First-principles data

At the r²SCAN level, the WN/Ge (110) metal-semiconductor junction shows an interface energy of -0.87 J/m².

According to HSE06 + spin-orbit coupling, the In0.4375Al0.5Ga0.0625P/In0.3125Al0.0625Ga0.625P heterojunction (substrate: GaAs(001)) has an electron barrier from the first layer into the second of 0.152 eV, a hole barrier from the first layer into the second of -0.296 eV, a calculated first layer's gap of 2.164 eV and a calculated second layer's gap of 2.021 eV.

At the HSE06 + spin-orbit coupling level, the AlSb/AlxGa1−xSb (x = 0.375) heterojunction (substrate: InAs(001)) shows an electron barrier from the first layer into the second of -0.070 eV, a hole barrier from the first layer into the second of -0.285 eV, a calculated first layer's gap of 1.419 eV and a calculated second layer's gap of 1.064 eV.

At the r2SCAN+rVV10 with HSE06 band edges level, Sb2S3 (100) (Pnma)/YF3 (010) (Pnma) shows a valence offset (film less substrate) of 4.43 eV and a conduction offset (film less substrate) of -4.10 eV.

According to r2SCAN+rVV10 with HSE06 band edges, P63/mmc Ti(10-11) on Pmc21 AlGaN2(010) [wurtzite (10-10)] (remark: this method failed a lab check: a barrier's change between two metals on one substrate) has an electron barrier of 2.00 eV and a hole barrier of 2.39 eV.

At the r2SCAN+rVV10 level, HfO2 (110) (Pca2_1) deposited on BaSnO3 (110) (Pm-3m) shows a work of separation of 2.25 J/m², a shortest distance across of 1.98 Å and an interface dipole of -0.49 eV.

According to r2SCAN+rVV10 with HSE06 band edges, NbN (10-10) (P-6m2) on top of LiCl (100) (Fm-3m) (remark: this method failed a lab check: a barrier's change between two metals on one substrate) has an electron barrier of 5.56 eV and a hole barrier of 2.33 eV.

According to r²SCAN, the MgLa/ZnO (000-1) metal-semiconductor junction has an interface energy of -8.10 J/m².

At the r2SCAN+rVV10 level, CsN3 (112) (I4/mcm) deposited on Li3TaO4 (001) (C2/c) shows a work of separation of 0.67 J/m², a shortest distance across of 2.18 Å and an interface dipole of -1.62 eV.

According to r2SCAN+rVV10 with HSE06 band edges, HfS3 (001) (P2_1/m)/ZrO2 (110) (Pca2_1) has a valence offset (film less substrate) of -0.14 eV and a conduction offset (film less substrate) of -3.70 eV.

According to r2SCAN+rVV10, the interface between Rh (111) and tetragonal zirconia-type ZrO2 (101) (remark: this method failed a lab check: a work of adhesion's change between two substrates) has a work of separation of 1.56 J/m², a work of adhesion (at most twice the metal's surface energy) of 1.56 J/m² and a contact angle of 115 degrees.

At the r2SCAN+rVV10 level, ThNi2 (0001) (P6/mmm) deposited on ZrO2 (101) (P4_2/nmc) (remark: this method failed a lab check: work of separation) shows a work of separation of 1.47 J/m².

According to r2SCAN+rVV10, the interface between Au (111) and ZrSiO4 (100) (remark: this method failed a lab check: a work of adhesion's change between two substrates) has a work of separation of 0.61 J/m², a work of adhesion (at most twice the metal's surface energy) of 0.61 J/m² and a contact angle of 120 degrees.

According to r2SCAN+rVV10 with HSE06 band edges, the interface between CuZn (110) and BaO (001) has an electron barrier of 1.10 eV.

According to r2SCAN+rVV10, a WSe2/SnS van der Waals heterostructure has a binding energy of 18.94 meV/Å², a spacing of 3.432 Å and an interface dipole of 0.001 eV.

According to r2SCAN+rVV10, ZnTe (110) (F-43m)/CdSnP2 (110) (I-42d), fit 2 (remark: not checked against measurements) has a valence offset (film less substrate) of 0.28 eV and a conduction offset (film less substrate) of 1.03 eV.